{"formula": "amorphous InGaZnO4 (cooled at 270 K/ps)", "case": "O atom (bonded to 1 In and 3 Zn; 3.12 Å from the defect) at an O vacancy holding two H (charge +2; as one H on metal and a hydroxyl; the missing O was bonded to 3 Zn; nearest metals Zn at 1.8 Å, Zn at 2.2 Å, Zn at 2.5 Å, Zn at 3.2 Å and In at 3.7 Å)", "xc": "HSE06 on r2SCAN geometries", "remark": "such values missed their lab check; a learned potential made the glass", "NQCC C_Q for ¹⁷O [MHz]": 0.63}